Simulation summary

Calculations on cubic Pd<sub>3</sub>In in Pm-3m (single-crystalline, (110) top surface, I ∥ [001], specularity parameter p = 0 at all surfaces) with r2SCAN + a Boltzmann size-effect model (remark: not checked against measurements; its bulk resistivity comes from a calculation that missed its lab check) yield a thin-film resistivity at 295 K (5 nm thick) of 20.2 μΩ cm, a thin-film resistivity at 295 K (10 nm thick) of 15.5 μΩ cm and a thin-film resistivity at 295 K (20 nm thick) of 12.7 μΩ cm.
With r2SCAN ΔSCF on r2SCAN+rVV10 geometries, we obtain for a Hf atom (in C6H18HfN3; bonded to 3 N, and to 3 Al of the surface) of the adsorbed product of the step Hf(NMe2)4 → Hf(NMe2)3* + NMe2* on uncovered (111) face of aluminum (0.91 nm⁻² coverage) (remark: its lab check passed, but had no case like this; its calibration, in a metal, may not carry over; the product may have lower forms; less sure for a transition metal in a compound) a core-level Hf 4f7/2 binding energy (from the Fermi level, calibrated to one measured line) of 15.35 eV.
Calculations on the gas-phase reaction Si(OMe)3(StBu) → Si(OMe)3 + StBu with PBE0-D3(BJ) yield a Si-S distance to the leaving ligand in the reactant of 2.113 Å, a total Wiberg-Mayer bond order to the leaving ligand of 0.94, a relaxed force constant of the bond that breaks of 251 N/m, a Bader charge on the leaving ligand in the reactant of -0.69 e and an electronic dissociation energy to unrelaxed fragments of 399 kJ/mol.
With r2SCAN+rVV10, we obtain for wurtzite ZnO with a Mg cation site fraction of 25% and every dopant column along c fully occupied (zero stress, Zn<sub>36</sub>Mg<sub>12</sub>O<sub>48</sub> supercell, homogeneous polarization switching via the layered hexagonal phase) (remark: this method missed its lab check; real films switch at far lower fields) an intrinsic coercive field from the path's steepest slope (forward) of 14.6 MV/cm and an intrinsic coercive field from the path's steepest slope (backward) of 14.6 MV/cm.
With r2SCAN+rVV10, we obtain for the etch step (*C)3SiH + HF(g) → (*C)3SiF + H2(g) (HF replacing H) on SiC (4H polytype, (0001) surface, each top Si singly H-terminated) (0.98 nm² supercell) (remark: not checked against measurements; on the hexagonally stacked one of this polytype's two terraces) an adsorption energy before reaction (negative if bound) of -0.12 eV, a reaction energy (from the separated reactants to the separated products) of -1.39 eV, a reaction energy (from the separated reactants to the adsorbed products, before desorption) of -1.41 eV and a desorption energy of the gaseous product of 0.03 eV.
With LDA, we obtain for wurtzite Al0.67Sc0.33N with Y on 4.17% of the cation sites (stress-free, one quasi-random Al30Sc16Y2N48 cell) a static permittivity perpendicular to c (at fixed strain) of 10.13 and a static permittivity along c (at fixed strain) of 14.53.
With transition-state theory on rev-vdW-DF2//r2SCAN+rVV10, we obtain for the reaction CoCp(CO)2 → CoC7H5O2* (in which the surface's Si-N bond parts; CoCp(CO)2 = dicarbonyl(cyclopentadienyl)cobalt) on a-Si<sub>3</sub>N<sub>4</sub> with 4.3 NH<sub>2</sub>/nm² and 4.3 NH/nm² (1.16 nm² supercell, gas pressure 10 Pa) (remark: this method missed its lab check on sticking probabilities; its edge-sharing tetrahedra may be unusually reactive; one patch of a glass that a learned potential made; the product can fall back, so it assumes a further step that takes 1 s; the slab has a lower form; with estimated vibrations) a log10 of the net rate per site in s⁻¹, ignoring competing reactions (150 °C) of -12.4, a log10 of the net rate per site in s⁻¹, ignoring competing reactions (250 °C) of -10.5, a log10 of the net rate per site in s⁻¹, ignoring competing reactions (350 °C) of -10.5 and a log10 of the net rate per site in s⁻¹, ignoring competing reactions (450 °C) of -11.2.
With r2SCAN+rVV10, we obtain for the 8-formula-unit CaTiO<sub>3</sub> perovskite supercell with 1 La substituted for Ca and 1 Ga for Ti (SG P1, 1 SQS cell, unstressed) (remark: not checked against measurements) a mean bond length of Ca of 2.478 Å, a shortest bond of Ca of 2.315 Å, an effective coordination number of Ca of 7.7, a largest displacement of Ca from its ideal site of 0.27 Å, a mean bond length of La of 2.533 Å and a shortest bond of La of 2.378 Å.
With PBEsol, we obtain for N at the Σ3 (112)[1-10] symmetric tilt grain boundary (coherent twin) in bcc Mo (areal solute density 1.37 atoms/nm²) (remark: the same calculation in r2SCAN missed its lab check) a segregation energy from its most stable site in bulk Mo (negative if bound) (most stable site) of -1.44 eV.
Calculations on As on Si's site in Si2CN4 in Aea2 with r²SCAN (remark: this charge state isn't settled) yield a Bader charge of the As atom (defect charge -3) of 0.54 e.
Calculations on the vacancy-fluorine pair (V<sub>O</sub>–F<sub>O</sub>) in baddeleyite-type hafnium dioxide (3-fold Hf-coordinated O site (mean distance 2.08 Å) and 3-fold Hf-coordinated O site (mean distance 2.08 Å), total magnetic moment 0 μB for q = +3 and 1 μB for q = +2) with HSE06 (remark: the pair isn't bound at some charges; the host also self-traps holes; such energies were too low in their lab check) yield a vertical emission energy if radiative (hole capture at charge +2) of 2.19 eV and a vertical photoionization energy (hole release from charge +3) of 4.80 eV.
Calculations on AlCl3 on a (2×1)-O overlayer at threefold hollows on W(110), θ_O = 1/2 ML (coverage 0.88 per nm², intact) with r2SCAN+rVV10 (remark: at best metastable, as a reacted form is lower in r2SCAN+rVV10) yield a shortest bond from adsorbate Cl to surface W of 2.71 Å, a shortest bond from adsorbate Al to surface O of 1.80 Å and a largest change in Al-Cl bond length on adsorption of 0.229 Å.
With ωB97M(2)//PBE0-D3(BJ), we obtain for the gas-phase reaction GaH2(OMe) → GaH + MeOH (remark: not checked against measurements) an activation enthalpy at 298 K (one step) of 239.4 kJ/mol.
With r2SCAN+rVV10, we obtain for a full inhibitor layer of pyridine (bound by pyridine → C5H4N* + ½ H2) on clean (111) facet of Cu (4.7 molecules per nm² in a 1.48 nm² surface cell) (remark: the full layer is unfavourable at 200 °C and 100 Pa) a mean length of the C-Cu bonds to the surface of 2.06 Å, a mean length of the N-Cu bonds to the surface of 2.00 Å, a mean Bader charge of a molecule's largest adsorbed fragment of -0.48 e and a change in the cell's dipole moment from the uninhibited surface (positive if its positive end points outward) of 2.17 e Å.
With r2SCAN ΔSCF on r2SCAN+rVV10 geometries, we obtain for a surface O atom (bonded to H and Si, and to Ga of the adsorbate; donating an H bond to O; level with the adsorbate-free surface's top heavy atom) beside the adsorbed product of the step O-GaMe2* + O3 → O-GaMe(CH2-OOOH)* (earlier: GaMe3 binds at O-H and loses Me as CH4) on (101) face of alpha-cristobalite SiO<sub>2</sub> carrying 4.9 hydroxyls per square nanometre as single silanols (0.61 nm⁻² coverage) (remark: its lab check passed, but had no case like this; the product may have lower forms) a core-level O 1s binding energy (from the vacuum level of the adsorbate-free surface, calibrated to one measured line) of 539.28 eV, a core-level O 1s binding-energy shift (relative to the substrate's own line) of 1.30 eV, an initial-state part of the O 1s shift (relative to the substrate's own line) of 1.16 eV and a final-state (screening) part of the O 1s shift (relative to the substrate's own line) of 0.14 eV.
With RPBE ΔSCF on r2SCAN+rVV10 geometries, we obtain for a surface Al atom (bonded to 6 Ru and 3 Al, and to Mo of the adsorbate; 0.2 Å below the adsorbate-free surface's top heavy atom) beside intact adsorbed MoOCl4 on clean RuAl(110) slab (1.00 nm⁻² coverage) (remark: its lab check passed, but had no case like this; at best metastable, as a reacted form is lower) a core-level Al 2p3/2 binding-energy shift (relative to the substrate's own line) of 0.09 eV.
With r2SCAN-D4//PBE0-D3(BJ), we obtain for the gas-phase reaction SiF3Br → SiF3 + Br a bond dissociation enthalpy at 298 K of 404.7 kJ/mol.
With HSE06, we obtain for one added water molecule (whole or as two hydroxyls) in amorphous Ga-Zn oxide (Ga:Zn = 1:1) (at a site beside a void where it rests at charge 0 as two hydroxyls, with O bonded to Zn at 2.10 Å, Zn at 2.16 Å, Ga at 2.16 Å, and O bonded to Ga at 1.88 Å, Zn at 2.17 Å, Zn at 2.44 Å, Fermi level at the conduction band minimum, against water vapour) (remark: a learned potential made the glass; not checked against measurements, and a related check on crystals missed; without dispersion; one site in one model) a formation energy (charge 0) of -0.86 eV.
With CCSD(T)//ωB97X-D3(BJ), we obtain for the gas-phase ion-pair dissociation e⁻ + YCl<sub>2</sub>(NCO) → YCl(NCO)⁺ + Cl⁻ + e⁻ (remark: not checked against measurements) a thermochemical threshold energy at 0 K of 8.30 eV.
With r2SCAN+rVV10, we obtain for Si:Hf<sub>0.5</sub>Zr<sub>0.5</sub>O<sub>2</sub> in the non-polar Pbcn phase, 12.5% Si on cation sites (fully relaxed, single Hf<sub>14</sub>Zr<sub>14</sub>Si<sub>4</sub>O<sub>64</sub> SQS) (remark: not checked against measurements) an energy relative to the antipolar Pbca phase of -68.2 meV per formula unit.
Calculations on gaseous GaCl2⁻ (singlet, anion of: gallium dichloride) with ωB97X-D3(BJ) yield a harmonic wavenumber (mode 1 of 3 in ascending order) of 114 cm-1, a harmonic wavenumber (mode 2 of 3 in ascending order) of 250 cm-1 and a harmonic wavenumber (mode 3 of 3 in ascending order) of 278 cm-1.
Calculations on an O atom (neighbours Ga at 1.80 Å (which has 4 O), In at 2.09 Å (5 O), In at 2.23 Å (6 O); 2.73 Å from the defect) at an O vacancy holding two H (charge 0; as two H on metals; the missing O was bonded to 2 In and 1 Zn; nearest metals In at 2.0 Å, Zn at 2.1 Å, In at 2.1 Å, Zn at 3.6 Å and Zn at 3.6 Å) in low-density amorphous InGaZnO<sub>4</sub> (5.53 g/cm³) with LAK on r2SCAN geometries (remark: such values missed their lab check; a learned potential made the glass) yield a quadrupole coupling C_Q of ¹⁷O of 3.76 MHz and a field-gradient asymmetry η of 0.74.
With B2GP-PLYP-D3(BJ)//ωB97X-D3(BJ), we obtain for the gas-phase dissociation SiMe(NH2) → SiMe + NH2 (remark: not checked against measurements) a bond dissociation energy at 0 K of 4.47 eV.
Calculations on AlF on IrAl(110) with mixed Al/Ir termination (1.02 nm² surface supercell) with r2SCAN+rVV10//rev-vdW-DF2 (remark: not checked against measurements; the surface itself rearranges) yield a mean adsorption energy per adsorbate (negative if bound) (13.7 per nm²) of -2.81 eV.
With BEEF-vdW on rev-vdW-DF2 geometries, we obtain for an ordered monolayer of the thiol C8H18S (R-SH → RS* + H*, R = octyl, H* on a surface anion) on bare (001)-oriented monoclinic WO<sub>3</sub> surface (3.69 molecules/nm², 2 per cell) (remark: this kind of calculation missed its lab check; such changes were mostly too negative; protons moved, so the layer isn't quite the equation's product) a change in work function on coating (the step in the vacuum level, with no band bending) of -1.84 eV.
Calculations on [Ni(NH<sub>3</sub>)(H<sub>2</sub>O)<sub>5</sub>]2+ = [Ni(NH<sub>3</sub>)(OH)(H<sub>2</sub>O)<sub>4</sub>]+ + H+ (aqueous) with r2SCAN-D4/SMD//B3LYP-D4 with no outer waters and a literature proton hydration energy (remark: the same calculation in ωB97M-V/SMD missed its lab check; the method's mean absolute error on like measurements is 4.0 log units) yield a pKa at 25 °C of 11.9.
With r²SCAN, we obtain for an O atom (bonded to 4 Zn; 3.05 Å from the defect) at an O vacancy (charge +2; the missing O was bonded to 4 Zn; nearest metals Zn at 2.1 Å, Zn at 2.5 Å, Zn at 2.6 Å, Zn at 2.7 Å and Zn at 3.7 Å) in amorphous In-Zn oxide (In:Zn = 1:5) (remark: not checked against measurements; a learned potential made the glass; includes a lasting rearrangement of the glass; without the cell's charged background, about 0.2 eV higher per unit of positive charge; with the core hole its sign may differ) an initial-state O 1s binding-energy shift (relative to its element's mean in the defect-free film) of 0.31 eV and an initial-state O 1s binding-energy shift (relative to the same atom without the defect) of 0.18 eV.
Calculations on a Zn atom (bonded to 4 O; to 5 O without the defect; 3.93 Å from the defect) at an O vacancy (charge 0; the missing O was bonded to 1 In and 2 Ga; nearest metals Ga at 1.6 Å, Ga at 1.6 Å, In at 2.7 Å, Ga at 3.2 Å and Zn at 3.3 Å) in amorphous In-Ga-Zn oxide (In:Ga:Zn = 2:1:2) with r²SCAN (remark: not checked against measurements; a learned potential made the glass; with the core hole its sign may differ) yield an initial-state Zn 1s binding-energy shift (relative to its element's mean in the defect-free film) of 0.20 eV and an initial-state Zn 1s binding-energy shift (relative to the same atom without the defect) of 0.24 eV.
Calculations on Si-N cleavage by F⁻(aq) + NH<sub>4</sub>⁺(aq) in Si(NHSiH<sub>3</sub>)<sub>3</sub>-NH<sub>2</sub> (SiN cluster model) (extra explicit H2O: 3, etchant: 1 mol/L, preassociated, mechanism: associative, path: alternative to lowest found) with LC-ωPBE-D3(BJ)/SMD//B3LYP-D4 (remark: this method missed its lab check; ωB97M-V's Si-N barriers are far below those from measured etch rates) yield a Gibbs energy barrier at 25 °C (largest rise from the reactants or any minimum reached first) of 55.8 kJ/mol.
Calculations on step-free, uncovered OsAl(110) surface (CsCl prototype) (A = 102 Å² per surface cell) with PBEsol + Boltzmann transport (remark: the same calculation in r2SCAN missed its lab check on pure metals; the bare face reconstructs in this cell) yield a diffuseness 1 - p of electron scattering (share of drift momentum lost, 0 if specular) of 0.578, an added resistivity times thickness per surface of a thick film (averaged over current directions) of 6.27 μΩ cm nm, an added resistivity times thickness per surface of a thick film (current along [001]) of 1.57 μΩ cm nm, an added resistivity times thickness per surface of a thick film (current along [1-10]) of 11.02 μΩ cm nm, a diffuseness 1 - p of electron scattering (share of drift momentum lost, 0 if specular) (before relaxation) of 0.496 and an added resistivity times thickness per surface of a thick film (if it were fully diffuse) of 10.85 μΩ cm nm.
Calculations on an O atom (bonded to 1 Hf at 2.08 Å and 3 Mo at 2.11 to 2.34 Å; 1.4 Å outside the electrode's outer plane) in a stack of Mo(110)/m-HfO<sub>2</sub>(010)/Mo(110) stack with 5.6 extra O atoms per nm² with PBEsol ΔSCF on r2SCAN geometries (remark: atoms' shifts narrowly missed their lab check; one small model of the interface; the shift's zero is unsure by a few tenths of an eV) yield a core-level O 1s binding-energy shift (relative to the mean line 3 to 5.5 Å from the metal in the monoclinic HfO2(010)) of -0.06 eV, an initial-state part of the O 1s shift (relative to the mean line 3 to 5.5 Å from the metal in the monoclinic HfO2(010)) of 0.72 eV and a final-state (screening) part of the O 1s shift (relative to the mean line 3 to 5.5 Å from the metal in the monoclinic HfO2(010)) of -0.78 eV.
With CCSD(T)//ωB97X-D3(BJ), we obtain for the H-loss channel forming CF<sub>3</sub>CHI⁻ in DEA to gaseous CF<sub>3</sub>CH<sub>2</sub>I (parent molecule: 1,1,1-trifluoro-2-iodoethane) (remark: not checked against measurements) a thermochemical threshold energy at 0 K of 2.23 eV.